{"formula": "strontium bismuth manganese oxide (Sr3BiMnO6)", "sg": "P21/c, monoclinic", "xc": "r²SCAN+U", "absolute value of eQV_zz/h at the manganese nucleus [MHz]": 8.63, "position of the highest-frequency peak in the manganese NQR spectrum [MHz]": 2.54}
{"formula": "C14H12BrClN2O4", "sg": "P21", "xc": "r²SCAN+rVV10", "absolute value of eQV_zz/h at the chlorine nucleus [MHz]": 72.3, "position of the highest-frequency peak in the chlorine NQR spectrum [MHz]": 36.2}
{"formula": "NaCaHCl2", "sg": "P4/nmm", "xc": "r2SCAN", "absolute value of eQV_zz/h at the calcium nucleus [MHz]": 1.46, "position of the highest-frequency peak in the calcium NQR spectrum [MHz]": 0.312, "principal component of the electric field gradient at the hydrogen site [×10²¹ V/m²]": 0.012, "asymmetry parameter of the electric field gradient at H": 0.00, "absolute value of eQV_zz/h at the hydrogen nucleus [MHz]": 0.0008, "position of the highest-frequency peak in the hydrogen NQR spectrum [MHz]": 0.0006}
{"formula": "C10H13ClN2O4S", "sg": "C2/m, monoclinic", "xc": "r²SCAN+rVV10", "absolute value of eQV_zz/h at the chlorine nucleus [MHz]": 70.1, "position of the highest-frequency peak in the chlorine NQR spectrum [MHz]": 35.1}
{"formula": "Hf3Ir2PdAl3", "sg": "P-62m", "xc": "r2SCAN", "absolute value of eQV_zz/h at the palladium nucleus [MHz]": 149, "position of the highest-frequency peak in the palladium NQR spectrum [MHz]": 44.7, "principal component of the electric field gradient at the aluminum site [×10²¹ V/m²]": 1.40, "asymmetry parameter of the electric field gradient at Al": 0.36, "absolute value of eQV_zz/h at the aluminum nucleus [MHz]": 4.96, "position of the highest-frequency peak in the aluminum NQR spectrum [MHz]": 1.45}
{"formula": "Zr2MnPd9 intermetallic", "sg": "P4/mmm, tetragonal", "xc": "r2SCAN", "absolute value of eQV_zz/h at the manganese nucleus [MHz]": 3.84, "position of the highest-frequency peak in the manganese NQR spectrum [MHz]": 1.15}
{"formula": "C8H6Cl3NO", "sg": "Pc, monoclinic", "xc": "r²SCAN+rVV10", "absolute value of eQV_zz/h at the nitrogen nucleus [MHz]": 3.70, "position of the highest-frequency peak in the nitrogen NQR spectrum [MHz]": 3.15}
{"formula": "C15H13BrO3S", "sg": "P21, monoclinic", "xc": "r²SCAN+rVV10", "absolute value of eQV_zz/h at the bromine nucleus [MHz]": 569, "position of the highest-frequency peak in the bromine NQR spectrum [MHz]": 286}
{"formula": "PdPtCu2 intermetallic", "sg": "Cmmm, orthorhombic", "xc": "r2SCAN", "absolute value of eQV_zz/h at the copper nucleus [MHz]": 4.41, "position of the highest-frequency peak in the copper NQR spectrum [MHz]": 2.26}
{"formula": "ScTi2Ir3", "sg": "P4/mmm", "xc": "r2SCAN", "absolute value of eQV_zz/h at the titanium nucleus [MHz]": 3.60, "position of the highest-frequency peak in the titanium NQR spectrum [MHz]": 0.772}
{"formula": "CaMgSnO4", "sg": "Imma", "xc": "r2SCAN", "absolute value of eQV_zz/h at the magnesium nucleus [MHz]": 6.33, "position of the highest-frequency peak in the magnesium NQR spectrum [MHz]": 1.69, "principal component of the electric field gradient at the tin site [×10²¹ V/m²]": -12.5, "asymmetry parameter of the electric field gradient at Sn": 0.64}
{"formula": "titanium gallium germanide (Ti2GaGe)", "sg": "P21/m, monoclinic", "xc": "r2SCAN", "absolute value of eQV_zz/h at the germanium nucleus [MHz]": 15.8, "position of the highest-frequency peak in the germanium NQR spectrum [MHz]": 2.52}
{"formula": "CrSbO2F6", "sg": "P-1, triclinic", "xc": "r²SCAN+U+rVV10", "absolute value of eQV_zz/h at the antimony nucleus [MHz]": 82.8, "position of the highest-frequency peak in the antimony NQR spectrum [MHz]": 22.1}
{"formula": "CoGaTeO6", "sg": "P42nm", "xc": "r²SCAN+U", "absolute value of eQV_zz/h at the gallium nucleus [MHz]": 9.13, "position of the highest-frequency peak in the gallium NQR spectrum [MHz]": 4.75, "principal component of the electric field gradient at the tellurium site [×10²¹ V/m²]": -3.86, "asymmetry parameter of the electric field gradient at Te": 0.44}
{"formula": "Hf2Pt9Sb", "sg": "P4/mmm", "xc": "r2SCAN", "absolute value of eQV_zz/h at the antimony nucleus [MHz]": 89.3, "position of the highest-frequency peak in the antimony NQR spectrum [MHz]": 26.8}
{"formula": "potassium strontium aluminum phosphide (K3Sr3AlP4)", "sg": "P63mc, hexagonal", "xc": "r²SCAN+rVV10", "absolute value of eQV_zz/h at the strontium nucleus [MHz]": 34.2, "position of the highest-frequency peak in the strontium NQR spectrum [MHz]": 5.61, "principal component of the electric field gradient at the aluminum site [×10²¹ V/m²]": 0.86, "asymmetry parameter of the electric field gradient at Al": 0.00, "absolute value of eQV_zz/h at the aluminum nucleus [MHz]": 3.04, "position of the highest-frequency peak in the aluminum NQR spectrum [MHz]": 0.911}